| Crystal | Symmetry | Case | Method | Remark | Result |
|---|---|---|---|---|---|
| transition state of the gas-phase protolysis MoCp(CO)2(NO) + CH3OH → Mo(CH3O)(CO)2(NO) + CpH | - | singlet PES | ωB97X-D3(BJ) | - | magnitude of ν_imag 1071 1/cm; Hirshfeld fragment charge (first reactant) 0.05 e |
| Mg-Sn co-doped wurtzite AlN with 8.33% Mg and 8.33% Sn on the cation sites | - | unstressed, disorder represented by a single Al₄₀Mg₄Sn₄N₄₈ quasirandom cell | r2SCAN | - | κ_⊥ (static, perpendicular to c, fixed strain) 8.23; κ_33 (static, fixed strain) 9.95 |
| gaseous AlMe(NHMe)⁻ | - | singlet, anion of: methyl(methylamido)aluminium | ωB97X-D3(BJ) | - | Al–C distance (center to ligand) 2.057 angstrom; interatomic distance d(Al-N) 1.854 angstrom; θ(C–Al–N) 97 ° |
| oxygen vacancy (V_O) in amorphous indium zinc oxide with In:Zn = 1:1 | - | simulation cell of 162 atoms, sample ID 7 | HSE06 | a learned potential made the glass; not checked against measurements; the RPA puts such levels lower in energy | energy of the conduction band minimum relative to the (+2/0) transition level, between each charge state's most favourable site -0.48 eV |
| Nb₄N₅ | #87 | r2SCAN-optimized geometry | r²SCAN with spin–orbit coupling + Boltzmann transport with a constant mean free path | the same calculation in r2SCAN missed its lab check; so anisotropic that a polycrystal's value can lie far from the mean | low-field ordinary Hall constant at 295 K for a field applied along the a direction (positive if hole-like) -2.41 ×10⁻¹⁰ m³/C; ordinary part of the weak-field Hall coefficient at 295 K for H//c (R_H < 0 if electron-like) -11.5 ×10⁻¹⁰ m³/C; orientationally averaged weak-field ordinary Hall coefficient at 295 K -5.43 ×10⁻¹⁰ m³/C |
| CH₃CH/Ir(211) adsorption system | - | - | optB88-vdW//rev-vdW-DF2 | the same calculation in rev-vdW-DF2 missed its lab check | formation energy referenced to gas-phase CH₄ and H₂ 0.55 eV |
| reaction in which peracetic acid oxidizes the Ge–Si bond of the SiGe model cluster GeH(GeH₃)₂–SiH₃ in water | - | extra explicit H2O: 3, etchant: 1 mol/L, mechanism: one-step oxidation | ωB97M-V/SMD//B3LYP-D4 | this method missed its lab check | ΔG of the reactant complex vs. separated reactants (25 °C) 19.5 kJ/mol; Gibbs energy of the transition state relative to the separated reactants (Ge-O forms, Si-O forms, Ge-Si breaks, O-O breaks and 4 H transfers, 25 °C) 110.3 kJ/mol; Gibbs free energy of the product complex relative to the separated reactants at 25 °C -398.0 kJ/mol |
| the gas-phase ion-pair formation e⁻ + LaCl3(NHMe2) → LaCl2(NHMe2)⁺ + Cl⁻ + e⁻ | - | - | B2GP-PLYP-D3(BJ)//ωB97X-D3(BJ) | not checked against measurements | thermodynamic energy threshold E_thr at 0 K 7.18 eV |
| α-cristobalite SiO₂(101) with 4.9 Q3 silanols per nm² | - | etch step (*O)3Si(OH) + HF(g) → (*O)3SiF + H2O(g) (HF replacing OH, with a neighbouring group of the surface as the proton's relay), 1.63 nm² surface cell | transition-state theory on r²SCAN+rVV10 | this method missed its lab check on barriers | log10 r (r in s⁻¹ per free site) from the gas phase at 1 Torr, 250 °C -9.0; log10 r (r in s⁻¹ per free site) from the gas phase at 1 Torr, 600 °C -4.9; log10 of the unimolecular rate constant in s⁻¹ at 25 °C, adsorbed state to transition state -17.7; log10 of the unimolecular rate constant in s⁻¹ at 250 °C, adsorbed state to transition state -5.1; log10 of the unimolecular rate constant in s⁻¹ at 600 °C, adsorbed state to transition state 1.6 |
| the reaction Co(CH2CHCH2)(CO)2* → Co(CH2CHCH2)(CO)* + CO* on Co/Si-terminated CoSi(100) | - | - | RPBE//rev-vdW-DF2 | the barrier may be too low, as DFT didn't follow the whole path | activation energy (E_a) relative to the adsorbed reactant state 0.13 eV |
| RhCl(CO)2 adsorbed on Si-terminated MnP-type RhSi(011) (axes b < a < c) | - | - | rev-vdW-DF2 | - | shortest Rh-Si distance (adsorbate Rh, surface Si) 2.34 angstrom; minimum Rh(ads)-Rh(surf) bond distance 2.67 angstrom; shortest C-Rh distance (adsorbate C, surface Rh) 2.09 angstrom; shortest Cl-Si distance (adsorbate Cl, surface Si) 2.19 angstrom; length of the longest Rh-C bond within the adsorbed species 2.00 angstrom; length of the longest C-O bond within the adsorbed species 1.18 angstrom |
| single Fe atom adsorbed on Ni(111) | - | - | transition-state theory on RPBE | the same calculation in r2SCAN+rVV10 missed its lab check on barriers; only a scale, as the barrier is under 3 kT | k_hop per path along the easiest direction (T = 100 °C) 1.4e+11 s⁻¹; k_hop per path along the easiest direction (T = 250 °C) 3.2e+11 s⁻¹; k_hop per path along the easiest direction (T = 400 °C) 5.1e+11 s⁻¹ |
| the reaction cyclo[C(C)CCHC(CC)CHCH]* → CCHC(CC)CHCHCC* on Ru(0001) | - | - | harmonic transition-state theory on r²SCAN+rVV10//rev-vdW-DF2 | the same calculation in rev-vdW-DF2 missed its lab check on barriers | log10 of the forward rate constant in s⁻¹ at 200 °C 1.6; log10 of the forward rate constant in s⁻¹ at 300 °C 3.7; log10 of the forward rate constant in s⁻¹ at 400 °C 5.2; log10(k_rev/s⁻¹) at 300 °C 1.8 |
| the reaction Co(CH2CHCH2)(CO)3(g) + Si2H6(g) → CoSi2(s) + 1/2 C2H4(g) + C2H2(g) + 3 CO(g) + 7/2 H2(g) | - | - | RPBE//rev-vdW-DF2 | this method missed its lab check, putting depositions too far uphill | ΔE_elec of reaction 2.91 eV; ΔG_rxn (200 °C, each gas at 1 bar) -1.18 eV; ΔG_rxn (300 °C, each gas at 1 bar) -1.93 eV; ΔG_rxn (400 °C, each gas at 1 bar) -2.68 eV |
| a-Al₂O₃ (7.2 OH/nm²) | - | reaction O-H* + MoOCl4 → O-MoOCl3* + HCl at a full inhibitor layer of acetylacetone (enol) (bound by Hacac + OH* → C5H7O2* + H2O; 3.6 per nm²), 1.11 nm² slab cell, gas phase at 10 Pa | transition-state theory on HSE06-D3(BJ)//r²SCAN+rVV10 | not checked against measurements; from a constrained structure, not a true saddle; one patch of a glass that a learned potential made; the adsorbed precursor is ionized, so this holds only at about one per cell; the slab has a lower form; with estimated vibrations | Arrhenius activation energy of the reaction from the adsorbed state at 400 °C 2.06 eV; log k (base 10, k in s⁻¹) for the surface reaction from the adsorbed state at 400 °C -3.2 |
| H-covered Si(001)-(2×1) with unrebonded SB step edges, apart from the reacting sites | - | reaction SiH4(g) → SiH3* + H* (dissociative adsorption) at two neighbouring atoms of a step's edge (bare Si and bare Si), 4.73 nm² surface cell | HSE06-D3(BJ)//r²SCAN+rVV10 | r2SCAN+rVV10 missed its lab check on barriers; a spin crossing wasn't calculated | surface reaction barrier from the adsorbed reactant, E_act 0.15 eV; apparent activation energy (TS relative to the separated reactants) -0.18 eV; reverse reaction barrier 2.28 eV; overall kinetic barrier (largest cumulative energy climb between any state and a later one) 0.15 eV |
| organosilicate glass (SiCOH) with one methyl group to three Si (modelled as Si30C10O55H30) | - | reaction Si-O + HCl → Si-Cl + H-O of one molecule with one Si-O bond, at one 1.63 Å bond picked for a low product, with the attacked Si bonded to 3 O and 1 C, and the leaving O to 2 Si at an angle of 151° to the bond | r²SCAN+rVV10 | this method missed its lab check on reaction energies; the glass is a bond-switching model | ΔE_rxn (vs. free molecule + empty glass, negative = favourable) -0.39 eV |
| NiAl₃ | #62 | Ni lattice sites left vacant at random, Ni-site fraction 25%, overall site fraction 6.2/100 | LDA on PBEsol geometries | - | g(E_F), electronic density of states per atom at the Fermi level 0.31 states/(eV atom) |
| amorphous indium gallium oxide with an atomic In:Ga ratio of 1:5 | - | O atom (neighbours Ga at 1.85 Å (which has 4 O), Ga at 1.94 Å (6 O), Ga at 1.96 Å (5 O); 3.19 Å from the defect) at an O vacancy holding one H (charge +1; as H on metal; the missing O was bonded to 1 In and 3 Ga; nearest metals Ga at 2.0 Å, In at 2.3 Å, Ga at 2.4 Å, Ga at 2.9 Å and In at 3.6 Å) | LAK ΔSCF on r²SCAN geometries | not checked against measurements; a learned potential made the glass; without the cell's charged background, about 0.2 eV higher per unit of positive charge | core-electron binding energy shift ΔCEBE of O 1s from the O mean in the defect-free film 0.26 eV |
| gaseous SiI⁻ | - | triplet, anion of: iodosilylidyne radical | ωB97M-V//ωB97X-D3(BJ) | the singlet is spin-contaminated, so the true gap is probably about twice this | electronic energy difference (singlet minus triplet) 0.29 eV |
| CHF3 adsorbed on chlorinated rutile TiO2(110), with 2.6 terminal Cl and 2.6 bridging Cl per nm² | - | coverage 0.87 per nm², intact | r²SCAN+rVV10 | not checked against measurements; depends on the slab's thickness | electronic adsorption energy ΔE_ads, exothermic negative -0.68 eV |
| rutile-structured SnO₂(110) after surface fluorination to 9.3 F/nm² | - | 1.29 nm² surface cell | r²SCAN+rVV10 | sensitive to the slab's thickness | valence band edge of the slab, referenced to the vacuum level -9.93 eV; conduction band minimum of the slab relative to vacuum -7.76 eV |
| rearranged NH₂- and NH-terminated amorphous Si₃N₄ surface at an adsorbed HCl coverage of 1.7 nm⁻² | - | removal of one surface atom as NH3(g), 1.16 nm² surface cell | r²SCAN+rVV10 | not checked against measurements; a rebuilt layer, which a real surface needn't reach; an upper bound; one patch of a glass that a learned potential made | removal energy at the easiest site found, with any ligands taken from the surface 2.76 eV |
| thermal IrSi ALD on IrSi(011) (Si termination, b < a < c) with IrCl(CO)₃ precursor followed by SiH₃N(CH₃)₂ co-reactant | - | doses: 10 Pa for 2 s then 100 Pa for 10 s, with 5 s purges | a mean-field microkinetic model on r²SCAN+rVV10//rev-vdW-DF2 (worse than guessing on published processes) | this model missed its lab check; growth from the precursor alone may be false; the model has no sink for the precursor's carbon, so any that stays limits growth; some by-products' volatility is assumed; unlimited, CVD-like growth from an endless supply of gas, off the film's composition; the amount may depend on the film's assumed reach | net Ir gain per ALD cycle at a substrate temperature of 400 °C 45 atoms/nm²; net Si gain per ALD cycle at a substrate temperature of 400 °C 75 atoms/nm² |